According to the Wannier-Mott model (on r2SCAN's masses and permittivity), trigonal Cu3InCl6 in P31m has a Wannier-Mott exciton binding energy of 0.385 eV and a Wannier exciton Bohr radius a_X of 4.5 Å.

At the rev-vdW-DF2 level, CsBrF in P4/mmm shows a mean atomic volume of 29 Å³ per atom.

According to DFT (r2SCAN), rhombohedral ordered PaSb0.5P0.5 in R-3m has a ρ of 10.05 g/cm3, a cohesion energy of 5.69 eV atom⁻¹ and a DOS(E_F) of 1.431 per eV per atom.

At the DFT (r2SCAN) level, CaY3ScSi3 in P-31m shows a root mean square Fermi velocity of 1.60 10⁵ m/s.

At the DFT (r2SCAN) level, hexagonal K2NiP in P-6m2 shows a magnetic moment of 0.0 Bohr magnetons per atom.

According to r2SCAN+rVV10, RbNaAl2Te4 in I422 has a ρ of 4.44 g/cm3, a ΔE vs. competing phases of 21 meV/atom and a cohesion energy of 3.30 eV atom⁻¹.

At the DFT (r2SCAN) level, tetragonal ScFeCoSi2 in I-4m2 shows a solar absorptivity of a planar surface of 48 %, a visible light transmittance of a film 200 nm thick of 0.0 %, an optical reflectivity at a wavelength of 633 nm of 45 %, a quasi-static Q_LSPR (−ε_1/ε_2) at 633 nm of 0.07 and a polarization-dependent reflectance difference (633 nm) of 24 points.

At the r2SCAN+rVV10 level, trigonal CsCoTi2O6 in P-31m shows a mean atomic volume of 15 Å³ per atom.

According to DFT (r2SCAN), hexagonal BaCo2Al9 in P6/mmm has a mean atomic volume of 18 Å³ per atom.

At the r2SCAN, from the optical spectrum level, HfSiS in P4/nmm shows a ħω_p (Drude) of 2.82 eV.

At the DFT (r2SCAN) level, orthorhombic RbAuTe in Cmcm (temperature: 600, doping: 20) shows an electron conductivity effective mass m*_c (n = 10²⁰ cm⁻³, T = 600 K) of 0.36 m0, a complexity factor (n-type, 10²⁰ carriers/cm³, 600 K) of 2.1, a best-axis power factor S²σ at optimal electron doping at 600 K for a relaxation time of 10 fs of 40.0 μW/(cm K²), a conductivity effective mass at a hole concentration of 10²⁰ cm⁻³ and 600 K of 0.48 m0, a complexity factor N_v*K* at a hole doping level of 10²⁰ cm⁻³ and T = 600 K of 2.7 and a p-type PF_max (best axis, 600 K, τ = 10 fs) of 73.1 μW/(cm K²).

According to DFT (r2SCAN), hexagonal Y3Ge3Si2 in P-62m has a mean atomic volume of 21 Å³ per atom.

According to DFT (r2SCAN), NaCa2N in P-3m1 has a mean atomic volume of 27 Å³ per atom.

At the r2SCAN+rVV10 level, tetragonal barium fluoroberyllate (BaBeF4) in I4_1/amd shows an E_f of -3.9 eV atom⁻¹.

At the a learned potential, on a structure that the potential relaxed and DFT didn't level, Cs3Pt2Ge2F in Cmcm shows a MLIP-relaxed volume (no DFT relaxation) of 32.91 Å³ per atom, a formation energy from a machine-learning potential on its own relaxed structure without DFT relaxation of -0.905 eV atom⁻¹ and an energy relative to competing phases from a machine-learning potential, on a geometry optimized with the potential but not with DFT of 61 meV/atom.

According to r2SCAN+rVV10, Li2SiP2 in I-42d has a ρ of 1.99 g/cm3, a ΔE vs. competing phases of 24 meV/atom and a cohesion energy of 3.63 eV atom⁻¹.

At the r2SCAN+rVV10 level, orthorhombic CsHgSbSe3 in Cmcm (gap: own, wavelength: 2000, thickness: 500) shows a calculated absorption onset offset E_onset − E_g of 0.16 eV, a calculated E_P at the smallest direct gap of 2.28 eV, a spread in the absorption edge across light polarizations of 1.09 eV, an absorption coefficient at 2000 nm of 0.00 per μm and a theoretical maximum solar cell efficiency for a film 500 nm thick of 18.5 %.

At the DFT (r2SCAN) level, trigonal ZnTi2SnO6 in P-3 (remark: without LO-TO splitting) shows a highest-frequency Γ mode without LO–TO splitting of 758 cm^-1.

At the DFT (r2SCAN) level, rhombohedral BaAlH4Br in R3m shows a mean atomic volume of 20 Å³ per atom.

According to the Bethe-Salpeter equation (on r2SCAN's bands), tetragonal Cs2Cu2TiSe4 in P4_2/mcm has a BSE binding energy of the lowest singlet exciton of 0.451 eV, an E(first non-dark singlet) − E(S_1) of 0.000 meV and an E(S_1) − E(T_1) of 164.5 meV.

At the Boltzmann equation in r2SCAN level, orthorhombic CuBe3BS5 in C222_1 (temperature: 300) shows a mean phonon thermal conductivity at 300 K calculated with the r2SCAN functional of 19.3 W m-1 K-1, a lowest principal lattice thermal conductivity at 300 K from the phonon Boltzmann equation with r2SCAN force constants of 16.91 W m-1 K-1, a r2SCAN Boltzmann-transport lattice thermal conductivity anisotropy (highest/lowest direction) at 300 K of 1.25, a mean phonon Γ/ω at 300 K (r2SCAN BTE) of 0.7 % and a relative coherence contribution to the lattice thermal conductivity at 300 K (BTE, r2SCAN) of 2 %.

According to r2SCAN+rVV10, orthorhombic silver metaphosphate (AgPO3) in P2_12_12_1 has a ρ of 4.84 g/cm3, a ΔE vs. competing phases of 27 meV/atom and a cohesion energy of 4.76 eV atom⁻¹.

At the DFT (r2SCAN) level, monoclinic Y2Mo3Si4 in P2_1/c shows a mean atomic volume of 17 Å³ per atom.

According to DFT (PBE), tetragonal Li2CaGa2 in I4/mmm has a ρ of 3.05 g/cm3, a ΔE vs. competing phases of 84 meV/atom, a cohesion energy of 2.36 eV atom⁻¹ and a DOS(E_F) of 0.55 per eV per atom.